DFT results

## Zn2SnO4 (P4122) with 6.25% of the Zn sites occupied by Ce (1.5×10²¹ cm⁻³), periodic array of neutral dopants, site beside 4 O, at the undoped r2SCAN lattice, site symmetry 2, no spin-orbit coupling
HSE06 on r2SCAN geometries results
remark: not checked against measurements
theoretical mean energy of the majority-spin in-gap impurity band above the valence band maximum: 2.23 eV
theoretical energy of the in-gap impurity band bottom in the majority-spin channel with respect to the valence band edge: 2.23 eV
theoretical highest energy of the dopant-induced gap band in the majority spin channel with respect to the VBM: 2.24 eV
electron occupancy of the in-gap impurity band in the majority-spin channel: 100 %
projection of the spin-up (majority) in-gap impurity band onto the Ce atom: 98 %
contribution of the atoms neighboring Ce to the majority-spin in-gap impurity band: 1 %

## Sn-doped InAlP2 (P-4m2, 3.12% of In sites substituted, 3.4×10²⁰ cm⁻³), ordered alloy, periodic array of neutral dopants, at the undoped r2SCAN lattice, no spin-orbit coupling
TASK on r2SCAN geometries results
remark: not checked against measurements; its carriers are neither clearly free nor bound
theoretical mean energy of the majority-spin in-gap impurity band above the valence band maximum: 2.26 eV
theoretical energy of the in-gap impurity band bottom in the majority-spin channel with respect to the valence band edge: 1.99 eV
theoretical highest energy of the dopant-induced gap band in the majority spin channel with respect to the VBM: 2.39 eV
electron occupancy of the in-gap impurity band in the majority-spin channel: 71 %
projection of the spin-up (majority) in-gap impurity band onto the Sn atom: 26 %
contribution of the atoms neighboring Sn to the majority-spin in-gap impurity band: 41 %